Simulation summary

## Pt(111)/wz-Al₀.₆₇Sc₀.₃₃N(0001)/Pt(111) heterostructure under short-circuit conditions, 8 cation planes thick, ordered alloy with zigzag chains of the rarer cation, fcc Pt strained to fit the film, abrupt single-domain model, with Hf in place of all the outermost cations at its top interface
RPBE on r2SCAN+rVV10 geometries results
remark: not checked against measurements; such voltages were far off in lab checks, mostly with the wrong sign
built-in bias V_bi (TE minus BE electron barrier, D = 0): -0.01 V

## a shorted capacitor of wurtzite Al0.67Sc0.33N (0001) between Ti-ended TiN(111) electrodes, 8 cation planes thick, ordered alloy with zigzag chains of the rarer cation, rock-salt TiN strained to fit the film, abrupt single-domain model, with 1/3 N removed and 1/3 O added for each outermost cation at its top interface
r2SCAN+rVV10 results
remark: not checked against measurements; the electrode is strained by up to 5.6%; such voltages were far off in lab checks, mostly with the wrong sign
built-in bias V_bi (TE minus BE electron barrier, D = 0): -0.59 V

## short-circuited Mo(110)/ZrO₂(001)/Mo(110) capacitor with a polar Pca2_1 film, 8 cation planes thick, bcc Mo strained to fit the film, abrupt single-domain model, polarization counted from cubic fluorite, with 1/2 O added for each outermost cation at its top interface
LDA on r2SCAN+rVV10 geometries results
remark: not checked against measurements; such voltages were far off in lab checks, mostly with the wrong sign
built-in bias V_bi (TE minus BE electron barrier, D = 0): -0.10 V

## Pca2_1 Hf₀.₅Zr₀.₅O₂(111) ferroelectric capacitor with Pt(111) electrodes under short-circuit boundary conditions, 6 cation planes thick, ordered alloy, fcc Pt strained to fit the film, abrupt single-domain model, polarization counted from cubic fluorite, with 1/2 O removed and 1/2 N added for each outermost cation at its top interface
RPBE on r2SCAN+rVV10 geometries results
remark: not checked against measurements; an electrode reconstructed; such voltages were far off in lab checks, mostly with the wrong sign
built-in bias V_bi (TE minus BE electron barrier, D = 0): -0.20 V